Calculated properties

reaction of Si(OH)3-OH with water, assisted by NH3, that cleaves its Si-O bond in aqueous solution, associative pathway, 3 additional explicit waters, etchant concentration 1 mol/L | PBE0-D3(BJ)/SMD//B3LYP-D4 (remark: this method missed its lab check) | relative Gibbs energy of the post-reaction complex (25 °C, separated reactants as zero) 19.0 kJ/mol
wet-etch reaction in which aqueous F⁻ breaks the Si-Si bond of silicon modeled as a SiH(SiH3)2-SiH3 cluster, associative pathway, 2 additional explicit waters, etchant concentration 1 mol/L | ωB97M-V/SMD//B3LYP-D4 (remark: this method missed its lab check) | relative Gibbs energy of the post-reaction complex (25 °C, separated reactants as zero) -31.3 kJ/mol
Si-O bond breaking by H3PO4(aq) in SiO2 modeled as a Si(OH)2F-OSiH3 cluster, associative pathway, 6 additional explicit waters, etchant concentration 1 mol/L | LC-ωPBE-D3(BJ)/SMD//B3LYP-D4 (remark: this method missed its lab check) | relative Gibbs energy of the post-reaction complex (25 °C, separated reactants as zero) 31.8 kJ/mol
O–O-preserving pathway for Hf–N cleavage by H2O2(aq) in a HfF3-NHHf(OH)3 cluster representing the oxidized surface of hafnium nitride, 1 M etchant, 3 more waters treated explicitly, bond from the metal to the incoming group forms first | r2SCAN-D4/SMD//B3LYP-D4 (remark: this method missed its lab check; includes the metal's uptake of water; the metal may hold too few waters; forms with a further bridge, which can be much lower, were left out) | relative Gibbs energy of the post-reaction complex (25 °C, separated reactants as zero) -262.9 kJ/mol
the aqueous cleavage of the Si-H bond of Si(OH)3-H by water (helped by NH3), 3 further explicit waters, etchant at 1 mol/L, associative path | DLPNO-CCSD(T)/CBS//B3LYP-D4 plus ωB97M-V/SMD solvation (remark: this method missed its lab check) | relative Gibbs energy of the post-reaction complex (25 °C, separated reactants as zero) -54.8 kJ/mol
H3PO4-facilitated splitting of the Si–N linkage of SiF3-NHSi(OH)3 (a molecular model of silicon nitride) by water in aqueous media, associative pathway, 3 additional explicit waters, etchant concentration 1 mol/L | r2SCAN-D4/SMD//B3LYP-D4 (remark: this method missed its lab check) | relative Gibbs energy of the post-reaction complex (25 °C, separated reactants as zero) -51.5 kJ/mol
wet-etch step in which aqueous F⁻ breaks the Si-O bond of the SiO2 cluster model Si(OSiH3)F2-OSiH3, associative pathway, 2 additional explicit waters, etchant concentration 1 mol/L | ωB97M-V/SMD//B3LYP-D4 (remark: this method missed its lab check) | relative Gibbs energy of the post-reaction complex (25 °C, separated reactants as zero) -17.6 kJ/mol
the aqueous cleavage of the Si-O bond of Si(OH)F2-OH by H2PO4⁻, 3 further explicit waters, etchant at 1 mol/L, associative path | ωB97M-V/SMD//B3LYP-D4 (remark: this method missed its lab check) | relative Gibbs energy of the post-reaction complex (25 °C, separated reactants as zero) 7.7 kJ/mol
oxidation of the Si–Ge bond in the SiGe cluster model Si(OH)3-Ge(SiH3)3 by HO2⁻ in water, stepwise oxidation mechanism, 3 additional explicit waters, etchant concentration 1 mol/L | ωB97M-V/SMD//B3LYP-D4 (remark: this method missed its lab check) | relative Gibbs energy of the post-reaction complex (25 °C, separated reactants as zero) -450.0 kJ/mol
aqueous reaction between the F⁻ anion and SiF3-CH2Si(OH)3 (a cluster analogue of SiC or SiCO) that breaks the Si–C linkage, associative pathway, 3 additional explicit waters, etchant concentration 1 mol/L | ωB97M-V/C-PCM//B3LYP-D4 (remark: this method missed its lab check) | relative Gibbs energy of the post-reaction complex (25 °C, separated reactants as zero) -122.4 kJ/mol
the aqueous cleavage of the Sn-O bond of SnF3-OSn(OH)3 (a cluster model of SnO2) by HF with H3O⁺, 3 further explicit waters, etchant at 1 mol/L, its parts already together, a path on which the metal first binds the new group | LC-ωPBE-D3(BJ)/SMD//B3LYP-D4 (remark: this method missed its lab check; a structure keeps a stray imaginary mode; includes the metal's uptake of water; the metal may hold too few waters; forms with a further bridge, which can be much lower, were left out) | relative Gibbs energy of the post-reaction complex (25 °C, separated reactants as zero) -172.9 kJ/mol
aqueous oxidation of the Si-H bond of Si(CH3)3-H (a cluster model of hydrogen-rich SiC or SiCO) by HO2⁻, stepwise oxidation mechanism, 3 additional explicit waters, etchant concentration 1 mol/L | r2SCAN-D4/SMD//B3LYP-D4 (remark: this method missed its lab check) | relative Gibbs energy of the post-reaction complex (25 °C, separated reactants as zero) -425.6 kJ/mol
the aqueous cleavage of the Si-N bond of Si(NH2)(OH)2-NH2 (a cluster model of silicon nitride) by OH⁻ with N(CH3)4⁺, 3 further explicit waters, etchant at 1 mol/L, its parts already together, associative path | ωB97M-V/C-PCM//B3LYP-D4 (remark: this method missed its lab check) | relative Gibbs energy of the post-reaction complex (25 °C, separated reactants as zero) -57.8 kJ/mol
F⁻(aq) with NH4⁺(aq) cleaving the Si-Si bond of Si(OH)2-Si on an edge of a ten-atom silicon cluster capped with H modelling a (100) surface, reactants plus 3 explicit H2O, preformed etchant complex conc. 1 M, associative mechanism | PBE0-D3(BJ)/SMD//B3LYP-D4 (remark: this method missed its lab check) | relative Gibbs energy of the post-reaction complex (25 °C, separated reactants as zero) -47.7 kJ/mol
the aqueous cleavage of the Si-N bond of Si(OH)3-NHSi(OH)3 (a cluster model of silicon nitride) by OH⁻ with N(CH3)4⁺, 3 further explicit waters, etchant at 1 mol/L, its parts already together, associative path | PBE0-D3(BJ)/SMD//B3LYP-D4 (remark: this method missed its lab check) | relative Gibbs energy of the post-reaction complex (25 °C, separated reactants as zero) -71.3 kJ/mol
aqueous cleavage of the Si-C bond of SiF3-CH=CH2 (a cluster model of a low-k film, as made or after a plasma) by water, neat H₂O, associative path, 3 added explicit H₂O | PBE0-D3(BJ)/SMD//B3LYP-D4 (remark: this method missed its lab check) | relative Gibbs energy of the post-reaction complex (25 °C, separated reactants as zero) -66.2 kJ/mol